DFT results

cubic Li3Bi (space group Fm-3m, no. 225) by DFT (r2SCAN) → volume 18.8 Å³ per atom
monoclinic GaAlNP (space group Cm, no. 8), -3% biaxial strain in the (010) plane by HSE06@PBE → calculated band gap 1.22 eV